Computed values

## Cs3TiF8 (space group Cmcm)
HSE06 hybrid DFT results
calculated E_g (direct): 4.41 eV

## RbY2InS4 (space group P-6m2)
HSE06 hybrid DFT results
calculated E_g (direct): 3.04 eV
bandgap calculated with spin–orbit coupling (SOC): 2.34 eV

## Na3Sr2PaSe6 (space group C2/m)
HSE06 hybrid DFT results
calculated E_g (direct): 2.86 eV
bandgap calculated with spin–orbit coupling (SOC): 2.75 eV
calculated minimum vertical band gap in the presence of SOC: 2.75 eV

## Rb2Pu2ZrS6 (space group C2/m)
r2SCAN+rVV10 results
calculated E_g (direct): 0.88 eV
bandgap calculated with spin–orbit coupling (SOC): 0.74 eV